Computed values

r2SCAN gives VPt2S3Se3 (space group P3m1) a computed E_gap of 0.00 eV. PBE predicts that Pb4S2SeTe (space group P2/m, monoclinic) (-0.5% biaxial strain in the (001) plane) has a computed E_gap of 0.26 eV. PBE gives B2 PdMn (space group Pm-3m) (remark: not the ground state) a computed E_gap of 0.00 eV. Experimentally, PdMn (P4/mmm) has a band gap of 0 eV (metallic, no gap). PBEsol gives Ca2ScTaO6 (space group Pmm2, orthorhombic) a computed E_gap of 2.89 eV. GW (G0W0@PBE) gives Ge5Si3 (space group P3m1) (+1% uniaxial strain along [11-20]) a computed E_gap of 0.73 eV. PBEsol predicts that Co3V4Sn4 (space group P3m1, trigonal) (remark: doubtful) has a computed E_gap of 0.00 eV. HSEsol predicts that ScTaO4 (space group P-4m2) has a computed E_gap of 3.99 eV. PBE gives YLuRu6C4 (space group P6/mmm) (+1.5% biaxial strain in the (0001) plane) a computed E_gap of 0.00 eV.